{"formula": "InGaZnO4", "sg": "P2/m", "case": "W on In's site next to a vacancy of Ga, Ga and Zn ordered in rows, charge +1, spin 1/2, on the In site with 6 O at a mean 2.19 Å, about C1 symmetry, nucleus: Zn with 4 O at 1.95 to 2.00 Å, 1.96 Å from the atom with the most spin", "xc": "r2SCAN on HSE06 geometries", "remark": "not fully relaxed; the isotropic part lacks core polarization", "isotropic ⁶⁷Zn hyperfine coupling a [MHz]": -20.4, "axial ⁶⁷Zn hyperfine coupling b (A∥ = a + 2b) [MHz]": -2.85}
{"formula": "wurtzite ZnO", "sg": "P63mc", "case": "Sb on Zn's site, charge +2, spin 1/2, about C3v symmetry, nucleus: Zn with 4 O at 1.93 to 2.11 Å, 3.31 Å from the atom with the most spin, mean of 3 alike", "xc": "PBEsol on HSE06 geometries", "remark": "this charge is never the stable one; the isotropic part lacks core polarization", "isotropic ⁶⁷Zn hyperfine coupling a [MHz]": -0.21, "axial ⁶⁷Zn hyperfine coupling b (A∥ = a + 2b) [MHz]": 0.40}